| Formula | Theory | Remark | per-path rate constant for hopping along the foot of the step at 25 °C [s⁻¹] | per-path rate constant for hopping along the foot of the step at 100 °C [s⁻¹] | per-path rate constant for hopping along the foot of the step at 250 °C [s⁻¹] | per-path rate constant for hopping along the foot of the step at 400 °C [s⁻¹] |
|---|---|---|---|---|---|---|
| a single Zn adatom at a B step (with a triangular microfacet) of Zn(0001) | transition-state theory on r2SCAN+rVV10 | this method missed its lab check on barriers | 5.1e+07 | 4.5e+08 | 5.3e+09 | 2.1e+10 |